Computed values

formula & space group & system & functional & result \\
\hline
CSe$_{3}$Ta$_{3}$ & - & neutral C vacancy in a sheet, supercell size: 28 atoms & DFT (PBEsol) & computed electronic gap between occupied and empty levels 0.000 eV \\
trigonal Ni$_{8}$Zn$_{3}$Zr & P3m1 & - & r²SCAN+rVV10 & density of states N(E) averaged over approximately E$_{F}$ ± 0.4 eV 0.943 states/eV per atom \\
tetragonal Al$_{4}$SiSr$_{2}$Zn$_{3}$ & P$\bar{4}$m2 & neutral Si self-interstitial, supercell size: 30 atoms & r²SCAN-L & density of states N(E) averaged over approximately E$_{F}$ ± 0.4 eV 0.319 states/eV per atom \\
monoclinic SSe$_{3}$Te$_{2}$Y$_{4}$ & C2 & - & HSE06 hybrid DFT & computed band gap E$_{g}$ 2.29 eV \\